Computed values

## SiO2(101) (α-cristobalite, 4.9 single silanols/nm²), band of the O-H stretch of weakly hydrogen-bonded OH bonded to Si (the higher in wavenumber of 2 such; one mode per cell) at the reacting site after the step Hf-O-H* + AlMe3 → Hf-O-AlMe2* + CH4 (earlier: HfCl4 binds at O-H and loses Cl as HCl, then H2O replaces the grafted group's Cl with OH, releasing HCl (three times)), simulation cell of 1.6 nm²
PBEsol results
remark: the product may have lower forms
avg. bond length (stretching bonds): 0.975 Å